{"formula": "Al3As2Sb", "sg": "I-4m2, #119", "case": "under 2 GPa", "xc": "r2SCAN meta-GGA", "volume [Å³ per atom]": 24}